[PET-OMat-S (machine-learned potential)] Al2BP3 (space group I-4m2), +6.75% shear strain between [001] and [110]: energy relative to the unstrained cell = 17.31 meV/atom, shear stress = 4.562 GPa
[GFN1-xTB (tight binding)] Al2As3In2P (space group R3m, #160), +1.12% [1-100]/[11-20] shear strain: energy relative to the unstrained cell = 0.126 meV/atom, shear stress = 0.163 GPa
[GGA-PBEsol] CsNO3 (cesium nitrate) (space group Pmmn, #59), biaxially strained by +2% in the (100) plane: energy relative to the unstrained cell = 1.834 meV/atom, mean in-plane stress, positive in tension = 0.790 GPa
[rigid-ion Morse (force field)] MgZn5O6 (space group P-3m1), +0.5% uniaxial strain along [0001]: energy relative to the unstrained cell = 0.212 meV/atom, uniaxial stress, positive in tension = 1.493 GPa